crystal; case; method; interatomic distance r(Ga-Sb) for the bond to the departing group [Å]; magnitude of the unstable-mode frequency [cm⁻¹]
TS2 for cleavage of the Ga–Sb bond of the GaSb model cluster Ga(OH)₂(H₂O)-SbH₂ by HBr in water; "3 further explicit waters, etchant at 1 mol/L, its parts already together, a path on which the metal first binds the new group; at this point: H transfer"; B3LYP-D4/C-PCM; 2.637; 816